{"formula": "IrAlS", "sg": "Pmn21", "case": "on the lattice of IrGaS", "xc": "HSE", "calculated smallest direct gap [eV]": 1.592}
{"formula": "In2PBi", "sg": "P3m1, No. 156", "xc": "DFT-LDA", "remark": "doubtful: it includes the strain energy of another functional's geometry", "formation enthalpy [eV/atom]": -0.01}
{"formula": "Mg3Ca", "sg": "Pm-3m, No. 221", "xc": "WC", "mean density of states in a window of roughly ±0.2 eV centred on EF [states/eV per atom]": 0.619, "average Fermi velocity [10⁵ m/s]": 7.221}
{"formula": "cesium lead bromide", "sg": "Cmcm, No. 63", "case": "+3.6% biaxial strain in (010), no Poisson relaxation", "xc": "GLLB-SC", "calculated bandgap [eV]": 4.71}
{"formula": "BeCd2Te3", "sg": "P3m1, No. 156", "case": "+2.4% biaxial strain in (0001), no Poisson relaxation", "xc": "HSE", "calculated smallest direct gap [eV]": 1.819}
{"formula": "TlInZnSiTe4", "sg": "I222, No. 23", "xc": "DFT-LDA", "remark": "without LO-TO splitting", "highest Γ-point phonon frequency [cm^-1]": 332}
{"formula": "titanium trisulfide", "sg": "Cmcm, No. 63", "case": "under biaxial strain of -0.75% in the (010) plane", "xc": "DFT-LDA", "lowest optical-branch frequency at the BZ center (negative for an imaginary mode) [cm^-1]": 48.19}
{"formula": "YIr2Sn", "sg": "I4/mmm, No. 139", "xc": "GGA-PBEsol", "formation enthalpy [eV/atom]": -0.53}
{"formula": "TaFe4Pd", "sg": "F-43m, No. 216", "xc": "OFR2", "net magnetic moment μ [Bohr magnetons per atom]": 1.21}
{"formula": "ordered CdS0.25Te0.75", "sg": "Amm2, No. 38", "xc": "WC", "remark": "doubtful: the gap is so narrow that the bands may be crossed or inverted", "calculated smallest direct gap [eV]": 0.139}
{"formula": "CsYS2O8", "sg": "P-3m1, No. 164", "xc": "EV93", "electron effective mass [m_e]": 0.90}
{"formula": "NaGaAs", "sg": "C2/m, No. 12", "case": "under biaxial strain of -3% in the (001) plane", "xc": "DFT-LDA", "remark": "without LO-TO splitting", "highest Γ-point phonon frequency [cm^-1]": 288}
{"formula": "CuGaSTe", "sg": "I2_12_12_1, No. 24", "xc": "GGA-PBEsol", "remark": "doubtful: the gap is so narrow that the bands may be inverted", "hole effective mass (harmonic mean over directions) [m_e]": 0.123}
{"formula": "TaWSe2Te2", "sg": "P3m1, No. 156", "case": "under biaxial strain of +0.5% in the (0001) plane", "xc": "DFT-LDA", "mean density of states in a window of roughly ±0.2 eV centred on EF [states/eV per atom]": 0.511}
{"formula": "CaGe", "sg": "Cmcm, No. 63", "case": "+3% biaxial strain in (001), no Poisson relaxation", "xc": "HSE", "lowest optical-branch frequency at the BZ center (negative for an imaginary mode) [cm^-1]": 70.61}
{"formula": "RbBiS2", "sg": "R3m, No. 160", "xc": "GGA-PBEsol", "formation enthalpy [eV/atom]": -0.80}